Simulation summary

When Cu2CdI4 [P-42m] is calculated with r2SCAN+rVV10, the hole eff. mass (ab plane) is 1.1 m0 and the hole effective mass along [001] is 1.6 m0.